Computed values

[DFT (r2SCAN)] amorphous InGaZnO4 of low density (5.53 g/cm³), O atom (bonded to 3 Ga at 1.84 to 2.06 Å), defect-free, quenched sample 5 (remark: such values missed their lab check; a learned potential made the glass): quadrupole coupling C_Q of ¹⁷O = 4.78 MHz, field-gradient asymmetry η = 0.87